Computed values

[r2SCAN] amorphous InGaZnO4 of low density (5.24 g/cm³), Ga atom (bonded to 4 O; 3.42 Å from the defect) at an O vacancy holding one H (charge -1; as H on metal; the missing O was bonded to 1 In, 1 Ga and 1 Zn; nearest metals Ga at 1.8 Å, Zn at 2.1 Å, In at 2.3 Å, Zn at 2.9 Å and Zn at 3.2 Å) (remark: not checked against measurements; a learned potential made the glass; it may ionize in a larger cell; metals trap two of the electrons, and in HSE06 such forms are almost never as stable as charge +1; without the cell's charged background, about 0.2 eV higher per unit of positive charge; with the core hole its sign may differ): initial-state gallium 1s core-electron binding energy minus its mean value in the film without defects = -0.15 eV, initial-state Ga 1s core-level binding energy shift relative to the same atom in the defect-free structure = 0.01 eV